Compound & Symmetry & System & Functional & Remark & Result \\
\hline
Ni2CuSn & Pmmn & - & PET-OMat-S (machine-learned potential) & - & arithmetic mean of the Voigt and Reuss shear moduli 46.34 GPa; VRH-averaged elastic modulus E 126.0 GPa; Voigt-Reuss-Hill Poisson ratio ν$_{VRH}$ 0.360; longitudinal wave speed c$_{L}$ in a polycrystal 4.755 km/s; transverse sound velocity v$_{t}$ of the polycrystalline aggregate 2.224 km/s; θ$_{D}$^el 314.8 K \\
YMnFeGe$_{2}$ (yttrium manganese iron germanide) & I-4m2, tetragonal & - & DFT (r2SCAN) & - & DOS near E$_{F}$ (about ±0.2 eV) 0.550 states/eV per atom; spin polarization around the Fermi energy -32.86 %; largest single-site spin moment (m$_{max}$) 3.515 μB \\
AgZnBi & C2/m & +2.4% biaxial strain in the (010) plane, other dimensions held & hybrid DFT (HSE06) & - & calculated E$_{g}$ 0.00 eV \\
Cr$_{3}$AlN$_{2}$ (chromium aluminum nitride) & P6$_{3}$/mmc, hexagonal & - & DFT (r2SCAN) & - & bulk modulus K 180 GPa \\
C$_{2}$HCl$_{5}$ & Pnma, orthorhombic & - & LC-ωPBE & - & calculated direct gap E$_{g}$,dir 12.41 eV \\
GaCdSbS & R3m, rhombohedral & +3% biaxial strain in the (11-20) plane & DFT (PBEsol) & - & average volume per atom 27.8 A^3/atom \\
Cr$_{2}$NbSe$_{5}$S & Cm, monoclinic & +1% uniaxial strain along [010] & hybrid DFT (HSE06) & - & largest single-site spin moment (m$_{max}$) 3.040 μB \\
Cu$_{2}$PdAuSn$_{2}$ intermetallic & P4/nmm, tetragonal & - & DFT (PBEsol) & - & bulk modulus K 121 GPa \\
Y$_{3}$O (yttrium oxide) & P6$_{3}$22, hexagonal & - & DFT (PBEsol) & - & average volume per atom 22.4 A^3/atom \\
Ti$_{2}$Ag$_{3}$ intermetallic & I4/mmm, tetragonal & at 10 GPa & PET-OMat-S (machine-learned potential) & - & average volume per atom 16.2 A^3/atom \\
Ti$_{5}$Ir intermetallic & C2/m, monoclinic & - & hybrid DFT (HSE06) & doubtful: it includes the strain energy of another functional's geometry & formation energy -0.37 eV/atom \\
Cr$_{3}$MnO$_{8}$ (chromium manganese oxide) & Cm, monoclinic & - & PET-OMat-S (machine-learned potential) & - & lowest optical phonon frequency at Γ (imaginary shown as negative) 89.64 1/cm \\
ordered ScTe$_{0.75}$Se$_{0.25}$ & Cmmm, orthorhombic & - & DFT (r2SCAN) & - & average volume per atom 24.3 A^3/atom \\
BaLi$_{2}$Si (barium lithium silicide) & P6$_{3}$/mmc, hexagonal & - & LDA (VWN) & - & DOS near E$_{F}$ (about ±0.2 eV) 0.290 states/eV per atom \\
Pt$_{3}$V$_{2}$S$_{4}$Se$_{6}$ & P3m1, trigonal & - & MS0 & doubtful: the cells may be in different spin or electronic states, so their differences needn't come from the stated change & DOS near E$_{F}$ (about ±0.4 eV) 0.442 states/eV per atom; spin polarization around the Fermi energy 66.81 % \\
MoCa$_{2}$SeO$_{8}$ & I-4, tetragonal & +5.4% shear strain between [110] and [001] & DD-RSH-CAM & - & calculated E$_{g}$ 7.23 eV \\
CoFe$_{5}$ intermetallic & Amm2, orthorhombic & on the lattice of CoNi5 & DFT (r2SCAN) & - & calculated E$_{g}$ 0.00 eV \\
CoPt$_{2}$Cu$_{5}$ intermetallic & I4/mmm, tetragonal & - & EAM (force field) & - & bulk modulus K 153 GPa \\
Al3P2As & P3m1 & - & DFT (PBEsol) & - & m$_{e}$* 0.32 m₀ \\
ordered In$_{0.4}$Ga$_{0.6}$As & Imm2, orthorhombic & +2% biaxial strain in the (001) plane & DFT (r2SCAN) & - & energy relative to the unstrained structure 5.961 meV per atom; mean in-plane stress σ$_{∥}$ (positive = tensile) 1.920 GPa \\
Y$_{8}$Te$_{3}$ (yttrium telluride) & R-3m, rhombohedral & - & SevenNet-0 (machine-learned potential) & - & bulk modulus K 49 GPa \\
AuGaCl$_{4}$ (gold gallium chloride) & I-4, tetragonal & - & DFT (r2SCAN) & - & formation energy -0.88 eV/atom \\
Ruddlesden-Popper TiSr$_{2}$O$_{4}$ & I4/mmm, tetragonal & +1.5% biaxial strain in the (001) plane, other dimensions held & DFT (PBEsol) & - & mean NN distance 2.116 angstrom; distance from titanium to the closest atom in its first coordination shell 1.967 angstrom; first-shell Ti bond distance (max.) 1.977 angstrom \\
ordered RbSr$_{0.5}$Ca$_{0.5}$As$_{0.5}$P$_{0.5}$ & Pm, monoclinic & -1.5% uniaxial strain along [100] & hybrid DFT (HSE06) & - & a-axis lattice constant 7.771 angstrom; b-axis length 5.288 angstrom; c-axis lattice parameter 10.57 angstrom; calculated density 3.092 g cm⁻³; mean NN distance 3.115 angstrom; distance from arsenic to the closest atom in its first coordination shell 3.036 angstrom \\
2H graphite (C) & - & -0.75% uniaxial strain along [1-100] & r²SCAN+rVV10 & - & avg. transverse strain ε$_{T}$ 0.030 % \\
WCo$_{2}$Zn intermetallic & P4/mmm, tetragonal & - & PBEsol+SOC & - & DOS near E$_{F}$ (about ±0.2 eV) 0.721 states/eV per atom \\
Ca$_{2}$SnI$_{6}$ (calcium tin iodide) & R-3m, rhombohedral & - & PBE0 & - & calculated direct gap E$_{g}$,dir 3.497 eV \\
ordered Zr$_{0.5}$Ti$_{0.5}$C & P-3m1, trigonal & - & DFT (r2SCAN) & - & calculated density 5.826 g cm⁻³; mean NN distance 2.258 angstrom; a-axis lattice constant 3.209 angstrom; c-axis lattice parameter 15.64 angstrom; Ti-site bond length averaged over the 6 nearest neighbours 2.219 angstrom \\
cubic perovskite SrFeO3 & Pm-3m & +2% biaxial strain in the (001) plane, other dimensions held & DFT (r2SCAN) & doubtful & energy relative to the unstrained structure 9.565 meV per atom \\
SrNi$_{3}$O$_{4}$ (strontium nickel oxide) & Pm-3n, cubic & on the lattice of CaNi3O4 & DFT (PBEsol) & - & net magnetization 0.00 Bohr magnetons per atom \\
ordered Mg$_{0.5}$Cd$_{0.5}$Se & R-3m, rhombohedral & - & DFT (LDA) & - & average volume per atom 21.2 A^3/atom \\
Hf$_{2}$NiAl$_{3}$ intermetallic & R-3m, rhombohedral & - & DFT (r2SCAN) & - & a-axis lattice constant 5.215 angstrom; c-axis lattice parameter 12.30 angstrom; calculated density 8.542 g cm⁻³; mean NN distance 2.680 angstrom \\